DFT results

Q: What does optB88-vdW//r²SCAN+rVV10 give for an inhibitor layer of bis(dimethylamino)dimethylsilane (bound by SiMe2(NMe2)2 → SiC4H12N* + C2H6N*) on bare TiSi2 (C54) (001) (cell footprint 1.57 nm²) (remark: r2SCAN+rVV10 missed its lab check on layers' densities and losses; the slab has a lower form)?
A: The saturation coverage, until sites run out or further molecules gain over 0.6 eV less than the first is 1.3 molecules per nm².

Q: What does rev-vdW-DF2//r²SCAN+rVV10 give for an inhibitor layer of butanal (bound by butanal + H* → C4H9O*) on m-ZrO2(-111) hydroxylated with 4.5 bridging OH nm⁻² (cell footprint 1.33 nm²) (remark: r2SCAN+rVV10 missed its lab check on layers' densities and losses)?
A: The saturation coverage, until sites run out or further molecules gain over 0.5 eV less than the first is 3.0 molecules per nm².

Q: What does optB88-vdW//r²SCAN+rVV10 give for an inhibitor layer of ethanethiol (bound by EtSH → C2H5S* + ½ H2) on bare Mo(110) (1.54 nm² cell) (remark: r2SCAN+rVV10 missed its lab check on layers' densities and losses)?
A: The saturation coverage, until sites run out or further molecules gain over 2.0 eV less than the first is 6.5 molecules per nm².

Q: What does HSE06-D3(BJ)//r²SCAN+rVV10 give for an inhibitor layer of acetic acid (bound by AcOH + OH* → C2H3O2* + H2O) on amorphous Al2O3 with 7.2 OH per nm² (1.11 nm² cell) (remark: r2SCAN+rVV10 missed its lab check on layers' densities and losses; one patch of a glass that a learned potential made; the full layer is unfavourable at 200 °C and 100 Pa; the slab has a lower form)?
A: The saturation coverage, until sites run out or further molecules gain over 1.1 eV less than the first is 5.4 molecules per nm².

Q: What does rev-vdW-DF2//r²SCAN+rVV10 give for an inhibitor layer of 1,2-ethanedithiol (bound by ethanedithiol + OH* → C2H5S2* + H2O) on amorphous HfO2 surface with an OH density of 6.7 nm⁻² (cell footprint 1.19 nm²) (remark: r2SCAN+rVV10 missed its lab check on layers' densities and losses; one patch of a glass that a learned potential made; the full layer is unfavourable at 200 °C and 100 Pa)?
A: The saturation coverage, until sites run out or further molecules gain over 0.7 eV less than the first is 3.3 molecules per nm².

Q: What does rev-vdW-DF2//r²SCAN+rVV10 give for an inhibitor layer of pyrrole (bound by pyrrole → C4H4N* + ½ H2) on bare TiN(100) (1.78 nm² cell) (remark: r2SCAN+rVV10 missed its lab check on layers' densities and losses)?
A: The saturation coverage, until sites run out or further molecules gain over 0.7 eV less than the first is 3.9 molecules per nm².

Q: What does optB88-vdW//r²SCAN+rVV10 give for an inhibitor layer of (3-aminopropyl)triethoxysilane (bound by APTES → SiC7H18NO2* + C2H5O*) on bare W(110) (1.48 nm² cell) (remark: r2SCAN+rVV10 missed its lab check on layers' densities and losses)?
A: The saturation coverage, until sites run out or further molecules gain over 2.2 eV less than the first is 1.3 molecules per nm².

Q: What does r²SCAN+rVV10 give for an inhibitor layer of aniline (bound by aniline + Cl* → C6H6N* + HCl) on 2×1-reconstructed Si(100) with both atoms of each dimer terminated by one Cl apiece (cell footprint 1.18 nm²) (remark: this method missed its lab check on layers' densities and losses; this layer may not form)?
A: The saturation coverage, until sites run out or further molecules gain over 0.5 eV less than the first is 3.4 molecules per nm².

Task: estimate the r²SCAN+rVV10 result for an inhibitor layer of HCOOH (bound by HCOOH → CHO2* + ½ H2) on bare (111) face of copper (cell footprint 1.48 nm²) (remark: this method missed its lab check on layers' densities and losses).
Answer: saturation coverage, until sites run out or further molecules gain over 0.5 eV less than the first 6.7 molecules per nm²

Q: What does optB88-vdW//r²SCAN+rVV10 give for an inhibitor layer of octylphosphonic acid (bound by OctPO3H2 + NH2* → PC8H18O3* + NH3) on a-Si3N4 with an areal density of 4.3 per nm² for NH2 and 4.3 per nm² for NH (cell footprint 1.16 nm²) (remark: r2SCAN+rVV10 missed its lab check on layers' densities and losses; one patch of a glass that a learned potential made; the slab has a lower form)?
A: The saturation coverage, until sites run out or further molecules gain over 1.0 eV less than the first is 4.3 molecules per nm².

Task: estimate the rev-vdW-DF2//r²SCAN+rVV10 result for an inhibitor layer of 1,3-dimethylimidazol-2-ylidene (bound by IMe + H* → C5H9N2*) on amorphous SiO2 with 4.1 OH per nm² (1.45 nm² cell) (remark: r2SCAN+rVV10 missed its lab check on layers' densities and losses; one more molecule would fit; one patch of a glass that a learned potential made; the slab has a lower form).
Answer: saturation coverage, until sites run out or further molecules gain over 0.6 eV less than the first 0.7 molecules per nm²

Q: What does r²SCAN+rVV10 give for an inhibitor layer of methanesulfonic acid (bound by MeSO3H → CH3SO3* + ½ H2) on bare (0001) face of ruthenium (cell footprint 1.57 nm²) (remark: this method missed its lab check on layers' densities and losses)?
A: The saturation coverage, until sites run out or further molecules gain over 1.4 eV less than the first is 5.7 molecules per nm².

Task: estimate the HSE06-D3(BJ)//r²SCAN+rVV10 result for an inhibitor layer of (dimethylamino)trimethylsilane (bound by SiMe3(NMe2) + H* → SiC3H9* + C2H7N) on amorphous TiO2 surface with an OH density of 4.1 nm⁻² (cell footprint 1.46 nm²) (remark: r2SCAN+rVV10 missed its lab check on layers' densities and losses; one patch of a glass that a learned potential made).
Answer: saturation coverage, until sites run out or further molecules gain over 0.7 eV less than the first 3.4 molecules per nm²

Q: What does r²SCAN+rVV10 give for an inhibitor layer of acetylacetone (enol) (bound by Hacac + OH* → C5H7O2* + H2O) on amorphous Ta2O5 with 4.7 OH per nm² (1.27 nm² cell) (remark: this method missed its lab check on layers' densities and losses; one patch of a glass that a learned potential made; the slab has a lower form)?
A: The saturation coverage, until sites run out or further molecules gain over 1.0 eV less than the first is 3.1 molecules per nm².

Q: What does optB88-vdW//r²SCAN+rVV10 give for an inhibitor layer of (dimethylamino)trimethylsilane (bound by SiMe3(NMe2) + H* → SiC3H9* + C2H7N) on amorphous Si2N2O surface model with NH2, OH and NH groups at respective areal densities of 1.7, 3.4 and 3.4 nm⁻² (cell footprint 1.18 nm²) (remark: r2SCAN+rVV10 missed its lab check on layers' densities and losses; one patch of a glass that a learned potential made; the slab has a lower form)?
A: The saturation coverage, until sites run out or further molecules gain over 0.6 eV less than the first is 2.5 molecules per nm².

Q: What does r²SCAN+rVV10 give for an inhibitor layer of acetylacetone (enol) (bound by Hacac → C5H7O2* + ½ H2) on bare (0001) face of cobalt (cell footprint 1.47 nm²) (remark: this method missed its lab check on layers' densities and losses)?
A: The saturation coverage, until sites run out or further molecules gain over 0.9 eV less than the first is 2.7 molecules per nm².

Q: What does rev-vdW-DF2//r²SCAN+rVV10 give for an inhibitor layer of (dimethylamino)trimethylsilane (bound by SiMe3(NMe2) + H* → SiC3H9* + C2H7N) on hydroxylated wurtzite ZnO(0001), with 5.6 bridging OH per nm² (1.44 nm² cell) (remark: r2SCAN+rVV10 missed its lab check on layers' densities and losses; this layer may not form)?
A: The saturation coverage, until sites run out or further molecules gain over 0.5 eV less than the first is 2.8 molecules per nm².

Task: estimate the r²SCAN+rVV10 result for an inhibitor layer of aniline (bound by aniline → C6H6N* + H*) on bare Pnma-NiSi(010) (b < a, c) (cell footprint 1.13 nm²) (remark: this method missed its lab check on layers' densities and losses; the slab has a lower form).
Answer: saturation coverage, until sites run out or further molecules gain over 1.0 eV less than the first 2.7 molecules per nm²

Task: estimate the optB88-vdW//r²SCAN+rVV10 result for an inhibitor layer of butylphosphonic acid (bound by BuPO3H2 → PC4H10O3* + H*) on AlN(0001) surface terminated by NH2 on three quarters of the top Al and by NH3 on the remaining quarter (cell footprint 1.00 nm²) (remark: r2SCAN+rVV10 missed its lab check on layers' densities and losses; the polar slab has an unscreened field; this layer may not form).
Answer: saturation coverage, until sites run out or further molecules gain over 0.5 eV less than the first 4.0 molecules per nm²

Q: What does r²SCAN+rVV10 give for an inhibitor layer of (dimethylamino)trimethylsilane (bound by SiMe3(NMe2) → SiC5H14N* + H*) on bare CoSi2(111), ending in a Si-Co-Si trilayer (1.10 nm² cell) (remark: this method missed its lab check on layers' densities and losses)?
A: The saturation coverage, until sites run out or further molecules gain over 0.6 eV less than the first is 2.7 molecules per nm².